Relaxed structures from a DFT study of an O vacancy near the interface of amorphous HfO2 on amorphous SiO2 (model 2)

They can include metastable forms and reference structures, such as a clean host or a free molecule. Learned potentials proposed many of the starting structures, and made any amorphous part.

A reaction's end (H2Hf40O149Si35, charge +2), relaxed in r2SCAN:
226
Lattice="11 0 0 0 11 0 0 0 24.807" pbc="T T T"
O 3.142 1.674 0.012
Hf 7.723 1.782 0.274
O 2.424 9.9 0.445
O 7.249 8.079 0.481
O 4.958 9.418 0.45
Hf 1.416 0.747 0.656
O 0.752 7.657 0.714
O 8.72 3.347 1.038
Hf 6.679 4.532 1.089
O 5.356 6.185 1.173
Hf 8.659 9.299 1.234
O 4.58 3.844 1.435
Hf 10.537 4.21 1.458
Hf 4.538 1.866 1.61
O 0.299 2.229 1.641
Hf 3.4 5.551 1.606
O 8.255 0.229 1.685
Hf 5.416 8.069 1.826
O 6.552 2.234 2.013
O 3.384 7.764 1.954
O 1.569 4.506 2.149
Hf 1.565 8.711 2.13
O 0.669 10.68 2.234
O 9.911 8.556 2.486
O 2.759 1.275 2.592
O 7.394 5.247 2.72
O 5.12 0.323 2.91
O 6.815 9.259 2.871
O 10.267 5.514 2.979
Hf 7.088 0.413 3.314
Hf 0.684 1.401 3.518
O 1.168 7.289 3.624
O 3.28 5.675 3.653
O 5.417 7.231 3.933
Hf 1.27 5.192 3.993
Hf 10.11 7.331 3.993
O 2.304 9.664 4.149
Hf 3.621 0.215 4.291
O 0.035 3.219 4.39
Hf 7.22 5.565 4.594
O 7.571 1.828 4.692
O 10.212 0.79 4.786
O 8.255 7.347 4.822
O 7.879 10.198 4.928
Hf 6.463 8.662 5.008
O 1.999 1.331 5.053
O 4.47 1.926 5.072
O 5.54 4.463 5.081
O 10.706 8.906 5.269
O 4.939 10.016 5.297
O 8.194 4.13 5.448
Hf 4.265 6.051 5.367
O 10.96 5.994 5.479
O 2.436 4.553 5.629
Hf 9.48 2.624 5.663
Hf 6.187 2.664 5.937
Hf 1.653 8.96 5.907
Hf 9.472 10.389 6.115
Hf 2.909 2.758 6.205
O 6.276 6.742 6.167
O 3.043 7.492 6.205
O 2.789 10.375 6.891
O 6.056 0.924 7.073
O 8.917 1.109 7.123
O 6.364 9.018 7.08
O 4.518 3.138 7.305
O 10.09 3.804 7.298
Hf 0.083 5.62 7.349
O 0.298 10.125 7.476
Hf 4.843 10.277 7.534
O 4.407 5.717 7.632
O 8.928 8.958 7.556
O 7.184 3.307 7.747
O 1.766 2.182 7.751
Hf 7.481 7.432 7.75
O 0.998 7.546 7.76
O 9.412 6.479 8.074
O 1.848 5.024 8.212
Hf 2.993 6.881 8.307
Hf 1.669 0.155 8.644
Hf 7.323 1.269 8.704
Hf 5.45 4.233 8.7
O 7.06 5.589 8.8
O 3.964 8.63 8.798
Hf 10.491 8.576 8.759
Hf 8.765 4.312 8.926
O 3.57 0.57 9.029
Hf 1.416 3.391 9.347
O 5.94 10.76 9.261
O 7.101 8.125 9.528
O 10.753 4.623 9.607
O 5.857 2.436 9.685
O 8.844 2.446 9.667
O 0.566 1.546 9.829
O 1.699 9.553 10.017
O 10.268 10.022 10.2
O 8.069 0.116 10.315
O 3.241 3.334 10.259
O 5.159 5.279 10.427
O 2.895 6.701 10.379
O 10.706 7.421 10.45
Hf 4.533 1.278 10.668
Hf 9.831 0.974 10.842
O 8.63 5.402 10.81
Hf 3.461 8.677 10.848
Hf 6.525 9.623 10.846
Hf 6.789 6.489 10.933
H 1.437 4.551 11.284
O 5.304 7.953 11.287
O 4.522 10.315 11.287
Hf 10.517 5.471 11.448
H 2.549 2.428 11.609
Hf 3.504 5.004 11.577
O 7.908 8.052 11.826
Hf 0.232 8.977 11.761
O 9.995 3.375 11.949
O 6.041 1.178 12.02
O 2.752 1.555 11.992
O 0.377 0.332 12.269
O 2.139 8.958 12.637
O 8.664 1.325 12.702
O 4.736 3.915 12.734
O 6.467 5.875 12.782
O 0.306 7.029 12.776
O 7.244 10.11 12.896
O 7.444 3.513 13.01
Si 7.132 0.746 13.062
Si 1.564 1.062 13.086
Si 8.928 2.945 13.075
O 9.79 9.35 13.06
O 2.708 5.925 13.18
Si 8.291 8.819 13.179
Si 6.128 4.435 13.395
O 0.33 4.854 13.693
Si 1.277 6.211 13.831
O 1.127 2.381 13.883
O 2.39 0.11 14.066
Si 2.336 9.508 14.192
O 9.643 3.055 14.524
O 7.923 8.084 14.539
O 6.847 1.095 14.584
Si 0.202 3.492 14.602
O 3.701 8.87 14.704
O 6.071 4.419 15.007
O 1.087 9.212 15.181
O 1.327 6.716 15.366
O 8.318 5.703 15.642
O 5.908 9.88 15.678
Si 6.044 0.469 15.842
Si 8.482 7.315 15.855
O 4.558 1.112 15.952
O 10.011 7.741 15.998
Si 4.642 8.923 16.013
O 0.694 3.882 16.066
Si 0.587 7.973 16.123
Si 7.132 4.712 16.191
O 5.163 7.442 16.314
O 7.693 3.332 16.802
O 2.614 2.472 17.015
O 6.876 0.859 17.165
O 7.62 7.733 17.161
Si 4.054 1.845 17.324
O 3.812 9.481 17.272
O 6.382 5.441 17.421
Si 1.345 3.355 17.453
Si 6.184 7.027 17.508
O 0.895 8.202 17.689
Si 6.815 2.373 17.768
O 5.252 2.852 17.751
O 0.15 2.57 18.23
O 3.91 0.787 18.531
O 1.893 4.511 18.458
Si 3.594 10.224 18.699
O 5.574 7.439 18.906
Si 0.812 9.05 19.097
O 2.076 10.031 19.137
O 7.406 2.338 19.24
O 10.534 10.044 19.214
O 9.584 4.319 19.541
Si 10.571 3.019 19.686
O 4.551 9.639 19.848
Si 2.044 4.405 20.086
O 8.15 10.907 20.143
Si 5.211 8.235 20.249
Si 8.131 1.494 20.397
O 9.714 1.878 20.415
O 0.81 8.108 20.408
Si 9.47 10.006 20.437
O 3.497 3.855 20.523
O 7.837 6.215 20.509
O 9.044 8.467 20.485
O 0.871 3.39 20.588
Si 9.056 5.186 20.81
O 1.842 5.828 20.771
O 6.543 8.517 21.093
O 4.256 7.31 21.154
Si 7.899 7.668 21.245
O 10.287 6.074 21.303
Si 0.708 6.807 21.36
O 5.943 4.134 21.598
O 7.347 1.904 21.749
Si 4.365 3.956 21.881
O 10.07 10.405 21.886
O 8.549 4.207 21.998
Si 7.186 3.414 22.341
O 4.219 2.482 22.608
O 3.917 5.278 22.731
Si 4.307 6.877 22.714
O 8.236 7.545 22.831
O 0.945 7.096 22.927
O 3.892 10.749 23.2
O 5.79 6.954 23.333
Si 10.012 10.847 23.43
O 3.49 8.074 23.492
Si 4.249 1.266 23.65
O 0.417 0.532 23.84
O 8.846 0.92 23.764
O 6.889 3.284 23.938
Si 7.248 7.033 24
Si 3.693 9.487 24.267
Si 0.982 6.479 24.432
O 9.696 9.613 24.451
O 7.697 5.656 24.645
O 5.547 1.218 24.669
O 10.894 5.285 24.696
O 2.439 5.85 24.758

A reaction's end (H2Hf40O149Si35, charge +2), relaxed in r2SCAN:
226
Lattice="11 0 0 0 11 0 0 0 24.807" pbc="T T T"
Hf 7.733 1.782 0.262
O 2.438 9.896 0.431
O 7.252 8.086 0.472
O 4.974 9.426 0.452
Hf 1.441 0.746 0.659
O 0.763 7.65 0.7
O 8.741 3.339 1.023
Hf 6.703 4.525 1.101
O 5.388 6.183 1.187
Hf 8.666 9.306 1.214
O 4.6 3.84 1.414
Hf 10.556 4.202 1.423
Hf 4.56 1.861 1.592
O 0.312 2.221 1.649
Hf 3.426 5.548 1.582
O 8.271 0.234 1.684
Hf 5.434 8.072 1.826
O 3.401 7.762 1.929
O 6.57 2.236 2.005
O 1.593 4.494 2.124
Hf 1.587 8.703 2.11
O 0.689 10.67 2.234
O 9.917 8.554 2.456
O 2.785 1.261 2.564
O 7.413 5.19 2.758
O 5.152 0.306 2.88
O 10.286 5.495 2.946
O 6.843 9.253 2.866
Hf 7.113 0.409 3.318
Hf 0.687 1.382 3.522
O 3.301 5.688 3.619
O 1.175 7.278 3.603
O 5.419 7.236 3.929
Hf 1.294 5.184 3.958
Hf 10.118 7.326 3.952
O 2.335 9.631 4.131
Hf 3.653 0.183 4.253
O 0.069 3.193 4.433
Hf 7.263 5.52 4.63
O 7.602 1.833 4.698
O 10.228 0.768 4.81
O 8.271 7.322 4.804
O 7.892 10.19 4.932
O 2.035 1.279 5.015
O 4.511 1.898 5.036
Hf 6.489 8.636 4.999
O 5.566 4.438 5.078
O 10.71 8.89 5.247
Hf 4.279 6.029 5.348
O 4.962 10 5.284
O 10.948 5.965 5.427
O 8.24 4.115 5.548
O 2.494 4.531 5.56
Hf 9.514 2.583 5.715
Hf 1.658 8.943 5.884
Hf 6.206 2.642 5.956
Hf 2.941 2.733 6.133
Hf 9.476 10.364 6.14
O 6.291 6.705 6.16
O 3.022 7.452 6.186
O 2.794 10.339 6.892
O 6.051 0.909 7.079
O 8.919 1.094 7.137
O 6.37 8.975 7.064
O 4.514 3.111 7.276
Hf 0.043 5.645 7.292
O 10.161 3.765 7.416
O 0.288 10.122 7.461
Hf 4.856 10.245 7.52
O 1.766 2.122 7.645
O 4.386 5.686 7.635
O 8.958 8.885 7.564
O 0.96 7.532 7.748
O 7.153 3.285 7.809
Hf 7.466 7.392 7.771
O 1.778 5.009 8.09
O 9.367 6.366 8.112
Hf 2.957 6.837 8.285
Hf 1.683 0.134 8.623
Hf 5.38 4.185 8.736
Hf 7.248 1.272 8.769
O 7.014 5.558 8.807
O 3.928 8.59 8.784
Hf 10.517 8.604 8.801
Hf 8.742 4.311 8.934
O 3.564 0.558 9.067
Hf 1.397 3.336 9.195
O 5.987 10.645 9.192
O 7.086 8.104 9.541
O 0.516 1.522 9.737
O 5.745 2.39 9.721
O 8.812 2.456 9.701
O 10.884 4.615 9.84
O 1.625 9.493 9.967
O 3.19 3.595 10.053
O 10.211 10.039 10.219
O 8.014 0.142 10.381
O 2.846 6.654 10.359
O 5.185 5.28 10.468
O 10.63 7.449 10.491
Hf 9.818 0.981 10.846
Hf 4.373 1.281 10.811
O 8.556 5.412 10.801
Hf 3.418 8.648 10.817
Hf 6.499 9.625 10.84
Hf 6.747 6.513 10.948
O 5.252 7.941 11.289
O 4.495 10.295 11.258
Hf 10.35 5.537 11.513
Hf 3.56 4.979 11.575
O 7.881 8.071 11.845
Hf 0.185 9.024 11.802
O 2.69 1.641 11.864
H 1.892 3.426 11.898
O 9.938 3.434 12.007
O 5.956 1.204 12.083
H 1.549 4.071 12.112
O 0.379 0.344 12.226
O 2.118 8.956 12.62
O 8.626 1.34 12.71
O 4.746 3.945 12.781
O 6.478 5.9 12.815
O 0.205 7.072 12.834
O 7.183 10.126 12.909
Si 1.624 1.116 12.97
Si 7.09 0.764 13.075
Si 8.903 2.94 13.131
O 7.427 3.526 13.079
O 2.601 5.933 13.083
O 9.737 9.414 13.078
Si 8.247 8.856 13.196
Si 6.135 4.471 13.448
O 0.297 4.864 13.706
Si 1.221 6.241 13.832
O 1.1 2.359 13.873
O 2.408 0.142 13.991
Si 2.339 9.554 14.164
O 7.904 8.1 14.549
O 6.858 1.107 14.609
O 9.638 3.038 14.569
Si 0.202 3.472 14.604
O 3.691 8.902 14.708
O 6.057 4.472 15.056
O 1.085 9.253 15.153
O 1.333 6.752 15.358
O 8.325 5.729 15.666
O 5.904 9.897 15.696
Si 6.046 0.485 15.862
Si 8.485 7.345 15.863
O 4.561 1.128 15.968
O 10.014 7.778 15.984
Si 4.632 8.944 16.02
O 0.716 3.892 16.053
Si 0.591 8.02 16.105
Si 7.138 4.746 16.229
O 5.163 7.464 16.322
O 7.692 3.359 16.826
O 2.614 2.473 17.034
O 6.876 0.879 17.186
O 7.626 7.771 17.168
Si 4.058 1.858 17.34
O 3.812 9.496 17.29
Si 1.347 3.368 17.449
O 6.399 5.481 17.46
Si 6.19 7.067 17.518
O 0.904 8.245 17.67
Si 6.813 2.393 17.785
O 5.251 2.875 17.764
O 0.144 2.593 18.223
O 1.894 4.527 18.449
O 3.928 0.801 18.551
Si 3.595 10.242 18.716
O 5.588 7.493 18.913
Si 0.814 9.075 19.086
O 2.071 10.063 19.143
O 10.527 10.058 19.205
O 7.4 2.358 19.26
O 9.579 4.336 19.54
Si 10.57 3.039 19.68
O 4.534 9.656 19.88
Si 2.049 4.418 20.076
O 8.153 10.924 20.153
Si 5.215 8.259 20.268
Si 8.136 1.511 20.406
O 9.719 1.895 20.413
O 0.813 8.119 20.387
Si 9.475 10.022 20.437
O 3.5 3.858 20.51
O 7.838 6.236 20.51
O 9.045 8.485 20.497
O 0.872 3.409 20.58
Si 9.058 5.206 20.809
O 1.854 5.843 20.76
O 6.545 8.538 21.119
O 4.276 7.303 21.157
O 10.296 6.088 21.295
Si 0.718 6.822 21.345
Si 7.901 7.684 21.255
O 5.95 4.136 21.589
O 7.362 1.917 21.765
Si 4.371 3.951 21.867
O 10.095 10.423 21.877
O 8.551 4.231 22.002
Si 7.193 3.431 22.344
O 4.231 2.473 22.586
O 3.919 5.267 22.722
Si 4.325 6.862 22.714
O 8.247 7.542 22.837
O 0.963 7.111 22.911
O 3.912 10.741 23.189
O 5.81 6.91 23.337
Si 10.035 10.855 23.424
O 3.522 8.067 23.493
Si 4.266 1.261 23.632
O 0.436 0.541 23.843
O 8.864 0.923 23.76
O 6.897 3.303 23.942
Si 7.265 7.021 24.007
Si 3.715 9.484 24.262
Si 1 6.48 24.41
O 9.713 9.615 24.437
O 5.568 1.218 24.649
O 10.92 5.277 24.662
O 7.738 5.665 24.68
O 2.458 5.856 24.74
O 3.161 1.671 24.802

A reaction's end (H2Hf40O149Si35, charge +2), relaxed in r2SCAN:
226
Lattice="11 0 0 0 11 0 0 0 24.807" pbc="T T T"
Hf 7.715 1.766 0.265
O 4.948 9.402 0.413
O 2.412 9.898 0.42
O 7.253 8.064 0.463
Hf 1.401 0.745 0.634
O 0.714 7.671 0.738
O 8.71 3.334 1.02
Hf 6.654 4.521 1.067
O 5.334 6.178 1.144
Hf 8.638 9.296 1.239
O 4.553 3.844 1.411
Hf 10.515 4.215 1.447
Hf 4.519 1.867 1.591
O 0.286 2.23 1.613
Hf 3.376 5.553 1.587
O 8.241 0.232 1.68
Hf 5.404 8.061 1.795
O 3.373 7.773 1.939
O 6.532 2.239 1.993
O 1.546 4.508 2.13
Hf 1.559 8.721 2.133
O 0.658 10.683 2.215
O 9.877 8.573 2.506
O 2.741 1.28 2.57
O 7.38 5.234 2.696
O 6.801 9.252 2.839
O 5.096 0.314 2.876
O 10.244 5.526 2.964
Hf 7.06 0.41 3.298
Hf 0.66 1.409 3.493
O 3.25 5.691 3.629
O 1.145 7.296 3.611
O 5.411 7.214 3.894
Hf 1.244 5.207 3.97
Hf 10.089 7.338 3.999
O 2.278 9.68 4.153
Hf 3.607 0.227 4.269
O 10.986 3.22 4.352
Hf 7.165 5.563 4.564
O 7.543 1.815 4.671
O 10.184 0.788 4.752
O 8.228 7.327 4.822
O 7.859 10.19 4.901
O 1.974 1.342 5.029
O 4.458 1.933 5.034
O 5.479 4.465 5.032
Hf 6.444 8.648 4.972
O 10.691 8.912 5.272
O 4.928 10.017 5.259
Hf 4.229 6.058 5.357
O 8.065 4.093 5.464
O 10.934 5.991 5.465
Hf 9.424 2.615 5.618
O 2.406 4.569 5.607
Hf 6.168 2.699 5.924
Hf 1.633 8.997 5.919
O 6.223 6.735 6.136
Hf 9.439 10.41 6.093
Hf 2.894 2.771 6.163
O 3.017 7.52 6.192
O 2.794 10.429 6.904
O 6.342 8.995 7.031
O 6.021 0.94 7.055
O 8.892 1.129 7.095
O 9.993 3.832 7.229
O 4.5 3.143 7.261
Hf 0.051 5.605 7.337
O 8.895 8.968 7.517
O 0.293 10.133 7.465
Hf 4.862 10.274 7.498
O 4.361 5.709 7.613
O 1.78 2.221 7.736
Hf 7.442 7.419 7.734
O 0.964 7.551 7.743
O 7.111 3.286 7.783
O 9.393 6.499 8.079
O 1.812 5.039 8.188
Hf 2.962 6.88 8.285
Hf 1.708 0.209 8.632
Hf 7.227 1.287 8.731
Hf 5.338 4.191 8.747
O 6.993 5.584 8.739
Hf 10.462 8.607 8.688
Hf 8.692 4.31 8.85
O 3.928 8.647 8.767
O 3.55 0.66 9.16
O 6 10.645 9.159
Hf 1.475 3.399 9.363
O 10.745 4.598 9.527
O 7.107 8.139 9.513
O 5.781 2.403 9.734
O 8.803 2.489 9.697
O 0.523 1.584 9.763
O 3.38 3.543 10.036
O 1.696 9.62 10.016
O 10.232 10.076 10.125
O 8.034 0.163 10.338
O 5.167 5.378 10.423
O 2.872 6.731 10.354
O 10.732 7.523 10.468
O 8.569 5.444 10.713
Hf 9.817 1.001 10.773
Hf 3.465 8.711 10.799
Hf 6.512 9.684 10.84
Hf 4.363 1.416 10.886
Hf 6.771 6.547 10.911
H 1.462 4.543 11.321
Hf 10.448 5.603 11.252
O 5.295 8.021 11.269
O 4.501 10.386 11.276
Hf 3.54 5.03 11.537
Hf 0.253 9.14 11.672
O 7.89 8.101 11.822
O 2.634 1.795 11.979
O 6.034 1.219 12.067
O 10.098 3.654 12.079
O 0.41 0.293 12.158
O 2.091 8.812 12.592
O 8.73 1.471 12.66
O 4.776 3.906 12.67
O 6.434 5.936 12.776
O 0.185 6.572 12.926
O 7.36 10.2 12.882
Si 7.2 0.833 13.044
Si 1.628 1.033 12.987
O 7.485 3.609 12.983
H 1.125 4.063 13.024
Si 8.979 3.092 13.084
O 2.805 6.02 13.15
O 9.861 9.262 13.056
Si 8.323 8.85 13.17
Si 6.135 4.479 13.364
O 1.027 4.394 13.944
Si 1.4 6.098 13.884
O 2.487 10.998 13.877
O 0.911 1.949 14.132
Si 2.375 9.422 14.116
O 7.933 8.134 14.537
O 6.941 1.155 14.583
O 9.637 3.187 14.568
O 3.747 8.803 14.635
Si 0.22 3.189 14.847
O 6.065 4.409 14.976
O 1.158 9.125 15.147
O 1.339 6.601 15.411
O 8.305 5.713 15.587
O 5.908 9.936 15.6
Si 6.094 0.516 15.809
Si 8.499 7.319 15.822
O 4.623 1.196 15.95
Si 4.682 8.933 15.945
O 10.04 7.709 15.951
Si 0.615 7.918 16.107
Si 7.137 4.709 16.152
O 0.553 3.664 16.312
O 5.234 7.468 16.266
O 7.719 3.339 16.771
O 6.929 0.855 17.149
O 2.698 2.524 17.105
O 7.665 7.719 17.155
O 3.838 9.48 17.204
Si 4.134 1.858 17.363
O 6.39 5.436 17.381
Si 6.218 7.023 17.477
Si 1.372 3.246 17.649
O 0.895 8.17 17.674
Si 6.902 2.362 17.774
O 5.338 2.834 17.84
O 3.962 0.75 18.517
O 0.3 2.368 18.493
O 1.825 4.484 18.591
Si 3.62 10.19 18.649
O 5.578 7.397 18.871
Si 0.827 9.032 19.076
O 2.095 10.008 19.076
O 7.575 2.318 19.21
O 10.554 10.03 19.215
O 9.675 4.23 19.605
O 4.557 9.587 19.803
Si 10.645 2.934 19.876
Si 2.042 4.41 20.213
Si 5.221 8.19 20.217
O 8.175 10.885 20.159
Si 8.168 1.467 20.438
O 0.832 8.096 20.392
O 9.056 8.426 20.441
Si 9.487 9.965 20.436
O 7.873 6.161 20.478
O 9.748 1.83 20.61
O 3.52 3.871 20.556
O 0.907 3.389 20.793
Si 9.094 5.144 20.82
O 1.867 5.841 20.881
O 6.563 8.468 21.044
O 4.27 7.272 21.133
Si 7.918 7.621 21.208
O 10.3 6.068 21.304
Si 0.703 6.832 21.39
O 5.964 4.159 21.602
O 7.299 1.9 21.726
Si 4.394 3.963 21.908
O 10.076 10.323 21.898
O 8.567 4.181 22.015
Si 7.189 3.407 22.34
O 4.248 2.481 22.609
Si 4.311 6.878 22.705
O 3.944 5.274 22.772
O 8.245 7.515 22.799
O 0.883 7.163 22.953
O 3.882 10.745 23.174
O 5.79 6.994 23.317
Si 9.995 10.82 23.425
O 3.47 8.074 23.454
Si 4.25 1.254 23.638
O 8.811 0.886 23.733
O 0.39 0.533 23.824
O 6.876 3.266 23.931
Si 7.251 7.028 23.977
Si 3.677 9.482 24.24
Si 0.941 6.507 24.443
O 9.691 9.602 24.465
O 7.671 5.638 24.613
O 5.54 1.197 24.664
O 10.859 5.305 24.691
O 2.401 5.876 24.749
O 3.131 1.667 24.795

A reaction's end (H2Hf40O149Si35, charge +2), relaxed in r2SCAN:
226
Lattice="11 0 0 0 11 0 0 0 24.807" pbc="T T T"
Hf 7.731 1.781 0.258
O 4.971 9.423 0.444
O 2.434 9.893 0.423
O 7.251 8.086 0.468
Hf 1.439 0.744 0.652
O 0.761 7.647 0.693
O 8.739 3.338 1.019
Hf 6.7 4.525 1.094
O 5.385 6.182 1.181
Hf 8.665 9.305 1.21
O 4.597 3.84 1.411
Hf 10.554 4.201 1.419
Hf 4.557 1.862 1.585
O 0.31 2.22 1.64
Hf 3.423 5.547 1.58
O 8.268 0.232 1.679
Hf 5.43 8.071 1.821
O 3.397 7.762 1.926
O 6.567 2.236 1.998
O 1.59 4.494 2.12
Hf 1.58 8.701 2.105
O 0.685 10.669 2.226
O 9.916 8.551 2.452
O 2.78 1.262 2.557
O 7.412 5.196 2.746
O 5.146 0.306 2.873
O 10.284 5.495 2.942
O 6.837 9.252 2.862
Hf 7.107 0.407 3.312
Hf 0.683 1.383 3.514
O 3.295 5.689 3.617
O 1.171 7.28 3.602
O 5.415 7.233 3.925
Hf 1.289 5.184 3.956
Hf 10.111 7.323 3.95
O 2.329 9.63 4.125
Hf 3.646 0.183 4.246
O 0.063 3.194 4.422
Hf 7.251 5.524 4.618
O 7.596 1.831 4.69
O 10.22 0.769 4.796
O 8.263 7.322 4.8
O 7.883 10.189 4.929
O 2.028 1.279 5.01
O 4.504 1.896 5.031
Hf 6.478 8.638 4.997
O 5.558 4.437 5.069
O 10.702 8.889 5.244
Hf 4.272 6.027 5.347
O 4.953 10.001 5.278
O 10.946 5.967 5.427
O 8.231 4.117 5.529
O 2.488 4.528 5.558
Hf 9.505 2.587 5.7
Hf 6.2 2.642 5.948
Hf 1.653 8.934 5.876
Hf 2.937 2.73 6.131
Hf 9.472 10.367 6.129
O 6.281 6.702 6.156
O 3.017 7.447 6.188
O 2.781 10.325 6.889
O 6.047 0.907 7.07
O 8.915 1.096 7.128
O 6.35 8.97 7.063
O 4.513 3.114 7.27
Hf 0.041 5.641 7.292
O 10.145 3.768 7.396
O 8.933 8.895 7.547
O 0.279 10.111 7.462
Hf 4.843 10.249 7.519
O 1.769 2.119 7.647
O 4.383 5.688 7.637
O 0.957 7.529 7.75
O 7.154 3.285 7.793
Hf 7.455 7.39 7.761
O 1.777 5.005 8.09
O 9.368 6.391 8.104
Hf 2.953 6.835 8.293
Hf 1.675 0.118 8.627
Hf 5.385 4.186 8.728
Hf 7.25 1.269 8.752
O 7.018 5.555 8.803
O 3.925 8.582 8.795
Hf 10.489 8.587 8.778
Hf 8.746 4.308 8.932
O 3.567 0.542 9.036
Hf 1.394 3.329 9.193
O 5.976 10.656 9.195
O 7.082 8.1 9.534
O 0.509 1.519 9.724
O 5.752 2.394 9.706
O 8.806 2.454 9.694
O 10.854 4.616 9.8
O 1.644 9.502 9.991
O 3.179 3.595 10.061
O 10.225 10.036 10.194
O 8.02 0.128 10.358
O 2.848 6.643 10.371
O 5.188 5.273 10.468
O 10.63 7.447 10.477
Hf 9.816 0.973 10.829
Hf 4.394 1.252 10.779
O 8.562 5.415 10.798
Hf 3.428 8.634 10.83
Hf 6.506 9.619 10.832
Hf 6.752 6.508 10.948
O 5.263 7.93 11.298
O 4.51 10.277 11.254
Hf 10.358 5.538 11.502
H 1.434 4.104 11.581
Hf 3.571 4.95 11.577
O 2.726 1.599 11.819
O 7.894 8.065 11.835
Hf 0.204 9.024 11.776
O 9.93 3.444 12
O 5.97 1.194 12.063
O 0.372 0.381 12.213
H 1.426 3.652 12.193
O 2.123 8.99 12.633
O 8.628 1.333 12.692
O 4.764 3.926 12.78
O 6.491 5.887 12.812
O 0.24 7.087 12.802
Si 1.639 1.145 12.921
O 7.193 10.12 12.899
Si 7.095 0.757 13.063
Si 8.915 2.925 13.129
O 7.442 3.516 13.115
O 2.592 5.871 13.095
O 9.752 9.421 13.051
Si 8.266 8.856 13.18
Si 6.144 4.463 13.453
O 1.166 2.49 13.726
O 0.226 4.915 13.737
Si 1.221 6.247 13.827
O 2.354 0.193 14.012
Si 2.322 9.598 14.175
O 7.928 8.104 14.536
O 6.861 1.099 14.598
O 9.681 2.974 14.557
Si 0.217 3.491 14.577
O 3.685 8.962 14.715
O 6.048 4.481 15.06
O 1.077 9.277 15.167
O 1.348 6.776 15.346
O 8.323 5.733 15.659
O 5.919 9.895 15.707
Si 6.061 0.484 15.86
Si 8.491 7.348 15.856
O 4.573 1.121 15.973
O 0.757 3.864 16.026
O 10.022 7.77 15.989
Si 4.631 8.961 16.022
Si 0.597 8.03 16.106
Si 7.134 4.756 16.227
O 5.152 7.473 16.31
O 7.698 3.371 16.821
O 2.621 2.446 17.047
O 6.896 0.888 17.177
O 7.622 7.78 17.152
Si 4.073 1.85 17.346
O 3.821 9.5 17.304
Si 1.36 3.356 17.441
O 6.395 5.493 17.457
Si 6.185 7.079 17.504
O 0.911 8.248 17.672
Si 6.824 2.4 17.779
O 5.261 2.877 17.758
O 0.14 2.602 18.207
O 1.905 4.522 18.433
O 3.959 0.8 18.564
Si 3.598 10.247 18.727
O 5.589 7.514 18.9
Si 0.817 9.085 19.084
O 2.065 10.086 19.134
O 10.525 10.06 19.2
O 7.408 2.366 19.254
O 9.579 4.339 19.532
Si 10.571 3.044 19.668
O 4.514 9.649 19.902
Si 2.054 4.421 20.062
O 8.153 10.928 20.146
Si 5.213 8.256 20.267
Si 8.142 1.515 20.399
O 9.725 1.898 20.404
O 0.822 8.131 20.389
Si 9.473 10.024 20.431
O 3.503 3.86 20.502
O 7.837 6.238 20.504
O 9.042 8.487 20.491
O 0.875 3.412 20.564
O 1.854 5.847 20.74
Si 9.059 5.21 20.802
O 4.285 7.282 21.148
O 6.543 8.538 21.117
Si 7.9 7.685 21.25
O 10.297 6.096 21.281
Si 0.721 6.825 21.335
O 5.951 4.136 21.584
O 7.369 1.921 21.759
Si 4.372 3.948 21.861
O 10.091 10.424 21.873
O 8.554 4.236 21.996
Si 7.196 3.433 22.338
O 4.231 2.469 22.576
O 3.918 5.26 22.721
Si 4.326 6.855 22.71
O 8.247 7.542 22.832
O 0.966 7.104 22.903
O 3.91 10.739 23.183
O 5.81 6.905 23.334
Si 10.033 10.854 23.419
O 3.522 8.066 23.481
Si 4.264 1.259 23.625
O 0.434 0.54 23.836
O 8.861 0.921 23.757
O 6.898 3.303 23.935
Si 7.266 7.021 24.003
Si 3.712 9.481 24.254
Si 1 6.476 24.404
O 9.713 9.614 24.433
O 5.566 1.218 24.643
O 10.92 5.273 24.656
O 7.739 5.664 24.675
O 2.458 5.854 24.736
O 3.159 1.67 24.794
